r²SCAN ΔSCF on r²SCAN+rVV10 geometries gives a C atom (bonded to 3 H and C; C-C 1.51 Å; one of 2 alike) of intact adsorbed Ir(acac)3 on clean Ir(111) (adsorbed at a surface density of 0.63 × 10¹⁴ per cm²) (remark: its lab check passed, but had no case like this) a C 1s core-level binding energy (CLBE, Fermi-level reference, aligned to one measured peak) of 284.06 eV.
PBEsol ΔSCF on r²SCAN+rVV10 geometries gives a C atom (in C4H13AlN; bonded to 3 H and N; one of 2 alike) of the adsorbed product of the step O-H* + AlH3(NEtMe2) → O-AlH2(NEtMe2)* + H2 on hydroxylated α-Al2O3(0001), with 15.3 bridging OH per nm² (coverage 0.73 per nm²) (remark: its lab check passed, but had no case like this; the product may have lower forms) a binding energy E_b of the carbon 1s level with respect to the vacuum level of the surface without adsorbates (calibrated to one measured line) of 290.13 eV.
PBEsol ΔSCF on r²SCAN+rVV10 geometries predicts that a C atom (in C6H14NSi; bonded to H, N and 2 C; one of 2 alike) of reacted SiH3(NiPr2) (split into C6H14NSi (on N and Si), H (on Si) and 2 × H (on N)) on bare β-Si₃N₄ (0001) surface (adsorbed at a surface density of 0.67 × 10¹⁴ per cm²) (remark: its lab check passed, but had no case like this; the surface is metastable, as it has a lower form; other products may be lower) has a binding energy E_b of the carbon 1s level with respect to the vacuum level of the surface without adsorbates (calibrated to one measured line) of 291.17 eV.
r²SCAN ΔSCF on r²SCAN+rVV10 geometries predicts that a C atom (in C4H10AlO; bonded to 3 H and C; one of 2 alike) of the adsorbed product of the step O-H* + AlMe2(OiPr) → O-AlMe(OiPr)* + CH4 on hydroxylated (1̄11) facet of m-HfO₂ bearing 2.3 terminal and 2.3 bridging OH groups plus 2.3 adsorbed H₂O per nm² (adsorbed at a surface density of 0.76 × 10¹⁴ per cm²) (remark: its lab check passed, but had no case like this; the product may have lower forms) has a binding energy E_b of the carbon 1s level with respect to the vacuum level of the surface without adsorbates (calibrated to one measured line) of 289.66 eV.
r²SCAN ΔSCF on r²SCAN+rVV10 geometries predicts that a C atom (in CH2; bonded to 2 H, and to 2 Si of the surface) of reacted CH2 (inserted into a surface Si-Si bond) on Cl-covered Si(100)-p(2×1) with all dimers doubly occupied (one Cl per dimer Si) (adsorbed at a surface density of 0.85 × 10¹⁴ per cm²) (remark: other products may be lower) has a binding energy E_b of the carbon 1s level with respect to the vacuum level of the surface without adsorbates (calibrated to one measured line) of 289.08 eV.
HSE06 ΔSCF on r²SCAN+rVV10 geometries gives a C atom (in C8H21N2Sn; bonded to 3 H and N; one of 4 alike) of the adsorbed product of the step O-H* + Sn(tBu)(NMe2)3 → O-Sn(tBu)(NMe2)2* + HNMe2 on hydroxylated w-ZnO(0001) with a bridging OH coverage of 5.6 nm⁻² (adsorbed at a surface density of 0.92 × 10¹⁴ per cm²) (remark: its lab check passed, but had no case like this; the slab has an unscreened polarization field; the slab's own field lowers the top's lines by roughly 0.2 eV against the substrate's; the product may have lower forms) a binding energy E_b of the carbon 1s level with respect to the vacuum level of the surface without adsorbates (calibrated to one measured line) of 288.54 eV.
r²SCAN ΔSCF on r²SCAN+rVV10 geometries gives a C atom (in C4H10O2P; bonded to 2 H and 2 C; one of 2 alike) of reacted BuPO3H2 (split into C4H10O2P (on W) and OH (on W)) on bare W(110) (coverage 0.67 per nm²) (remark: its lab check passed, but had no case like this; other products may be lower) a C 1s core-level binding energy (CLBE, Fermi-level reference, aligned to one measured peak) of 284.55 eV.
RPBE ΔSCF on r²SCAN+rVV10 geometries gives a C atom (bonded to H and 2 C, and to Mo of the surface; one of 2 alike) of intact adsorbed CoCp2 on clean Mo(110) (adsorbed at a surface density of 0.89 × 10¹⁴ per cm²) (remark: its lab check passed, but had no case like this; partly dissociated, with a bond stretched by over 18%) a C 1s core-level binding energy (CLBE, Fermi-level reference, aligned to one measured peak) of 283.71 eV.
PBEsol ΔSCF on r²SCAN+rVV10 geometries predicts that a C atom (in C11H10Co2O5; bonded to H, C and 2 Co) of the adsorbed product of the step CCTBA → CO* + C11H10Co2O5* (CCTBA dissociates at its Co-C bond) on clean Al(111) (adsorbed at a surface density of 0.91 × 10¹⁴ per cm²) (remark: its lab check passed, but had no case like this; the product may have lower forms; a charge-transfer final state, so the main line may lie higher) has a C 1s core-level binding energy (CLBE, Fermi-level reference, aligned to one measured peak) of 284.40 eV.
PBEsol ΔSCF on r²SCAN+rVV10 geometries predicts that a C atom (in a molecule with no bond to the surface; bonded to H, 2 C and Hf; one of 8 alike) of intact adsorbed Hf(MeCp)2Me(OMe) on α-cristobalite SiO2(101) with 2.4 OSiMe3 and 2.4 OH per nm² (coverage 0.61 per nm²) (remark: its lab check passed, but had no case like this; one of several forms of this termination) has a binding energy E_b of the carbon 1s level with respect to the vacuum level of the surface without adsorbates (calibrated to one measured line) of 289.05 eV.
PBEsol ΔSCF on r²SCAN+rVV10 geometries gives a C atom (in C2H5Al; bonded to 2 H, C and Al) of reacted AlEt3 (split into C2H5Al (on Pd) and 2 × C2H5 (on Pd)) on clean Pd(111) (adsorbed at a surface density of 0.95 × 10¹⁴ per cm²) (remark: its lab check passed, but had no case like this; other products may be lower) a C 1s core-level binding energy (CLBE, Fermi-level reference, aligned to one measured peak) of 283.52 eV.
RPBE ΔSCF on r²SCAN+rVV10 geometries predicts that a C atom (bonded to 3 H and C; one of 6 alike) of intact adsorbed SiH2(NHtBu)2 on pristine C54 TiSi₂(001) (adsorbed at a surface density of 0.64 × 10¹⁴ per cm²) (remark: its lab check passed, but had no case like this; the thin slab distorts; the surface is metastable, as it has a lower form; at best metastable, as a reacted form is lower; the hole is probably overscreened in this small cell) has a C 1s core-level binding energy (CLBE, Fermi-level reference, aligned to one measured peak) of 285.43 eV.
PBEsol ΔSCF on r²SCAN+rVV10 geometries predicts that a C atom (bonded to H and 2 C, and to Ge of the surface; one of 2 alike) of intact adsorbed Ru(EtCp)2 on clean Ge(100)-p(2×2) surface with asymmetric dimers (adsorbed at a surface density of 0.78 × 10¹⁴ per cm²) (remark: its lab check passed, but had no case like this; partly dissociated, with a bond stretched by over 18%) has a binding energy E_b of the carbon 1s level with respect to the vacuum level of the surface without adsorbates (calibrated to one measured line) of 289.15 eV.
RPBE ΔSCF on r²SCAN+rVV10 geometries predicts that a C atom (in C2H5N; bonded to 3 H and N) of the adsorbed product of the step NMe2* → MeN=CH2* + H* (earlier: NMe2 is adsorbed alone) on bare Cu(111) (coverage 1.14 per nm²) (remark: its lab check passed, but had no case like this; the product may have lower forms) has a C 1s core-level binding energy (CLBE, Fermi-level reference, aligned to one measured peak) of 285.95 eV.